Calculated properties

With PBE, we obtain for Be2Cl6LiRb (C2/c, #15) a ΔEf of -1.7 eV atom⁻¹.
Calculations on Tl2ZrSnS4 (C2/c) with r2SCAN+rVV10 yield a ΔEf of -1.0 eV atom⁻¹.